Simulation summary

Q: What does DFT-PBEsol give for Te3SeO8 (C2) (remark: doubtful: the cell and its end members may not have kept one structure)?
A: The mixing energy relative to TeO2 and SeO2 in the P41212 structure is 2.52 meV/atom.